tetragonal Rb2TlPO4 (#121) by HSE06+BSE => ground-state direct-exciton binding energy 1.203 eV, lowest bright exciton energy 3.253 eV, 589 nm refractive index with excitonic contributions included 1.947
tetragonal BaAgSeF (#129), uniaxial strain ∥ [100]: +2% by r2SCAN => calculated minimum direct energy gap 1.696 eV
cubic MgZrCuAg (#216), lattice parameters set to MgZrAuAg values by PBEsol => electron-phonon coupling parameter 0.315, electronic MFP λ_e (T = 300 K) 7.211 nm
rhombohedral CdSnCl6 (#148) by HSE06 (remark: doubtful) => m_h* (harmonic average over directions) 1.817 mₑ